DFT results

Q: What does r²SCAN give for Ca4AuZn3 (space group P4/mmm, #123)?
A: The bulk modulus is 41 GPa.

Q: What does r²SCAN give for Mn2RhTe6 (space group P21/c)?
A: The bulk modulus is 49 GPa.